## amorphous SiO2 with 4.1 OH per nm², band of the bend of OH bonded to Si (mixed with the antisymmetric Si-O stretch of O bonded to two Si; the lower in wavenumber of 2 such; one mode per cell) at the reacting site before the step O-H* + O-SiMe2(NMe2)* → (O)2SiMe2* + HNMe2 (earlier: SiMe2(NMe2)2 binds at O-H and loses NMe2 as HNMe2), 1.5 nm² cell
DFT (PBEsol) results
remark: not checked against measurements; one small patch, and a learned potential made the glass; rough, from few k-points
IIR per cell (in-plane, x + y): 67 km/mol